DFT results

crystal; space group; system; theory; remark; result
ThCr2Si2-type GdIr2Si2; -; (1 0 0) surface, 4.0 Å thick film; r2SCAN; not the ground state; "electronic density of states near the Fermi level (within about 0.2 eV) 0.649 states/eV per atom; spin polarisation near the Fermi level 14.94 %; maximum local spin moment 7.117 μB"
Ti3AlO; #63; (1 1 0) surface, 8.7 Å thick film; HSEsol; -; electronic density of states near the Fermi level (within about 0.2 eV) 0.574 states/eV per atom
MgSc3Pd2; P4/mmm; (110) surface, 4.7 Å film; r2SCAN; -; electronic density of states near the Fermi level (within about 0.2 eV) 0.954 states/eV per atom
HfTiMnRh; -; (110)-oriented film, t ≈ 9 Å, outermost Mn atoms replaced with Co; PBEsol; -; electronic density of states near the Fermi level (within about 0.2 eV) 0.460 states/eV per atom